DFT results

(2×2)-O/Ru(0001) (0.25 ML, hcp hollow), surface Ru atom (bonded to O and 9 Ru, and to C and W of the adsorbate; 1.1 Å below the adsorbate-free surface's top heavy atom; one of 2 alike) beside reacted W(CO)6 (split into C5O5W (on Ru) and CO (on Ru)), coverage 0.99 per nm² by r²SCAN ΔSCF on r²SCAN+rVV10 geometries (remark: its lab check passed, but had no case like this; other products may be lower) -> core-level Ru 3d5/2 binding energy (from the Fermi level, calibrated to one measured line) 280.04 eV, core-level Ru 3d5/2 binding-energy shift (relative to the substrate's own line) 0.05 eV, initial-state part of the Ru 3d5/2 shift (relative to the substrate's own line) 0.08 eV, final-state (screening) part of the Ru 3d5/2 shift (relative to the substrate's own line) -0.03 eV
bare, unpassivated (110) RuAl, surface Ru atom (bonded to 6 Al and 4 Ru; level with the surface's top heavy atom; one of 8 alike) by PBEsol ΔSCF on r²SCAN+rVV10 geometries (remark: its lab check passed, but had no case like this; its calibration, in a metal, may not carry over) -> core-level Ru 3d5/2 binding energy (from the Fermi level, calibrated to one measured line) 278.56 eV